Simulation summary

crystal  symmetry  case  functional  result
BiSbSeTe2  Cm  (010) surface, 6.4 Å film  PBE  workfunction 4.51 eV
MgZn2O3  P21  -  PBE  a 3.297 Å; b 5.264 Å; cell length c 8.677 Å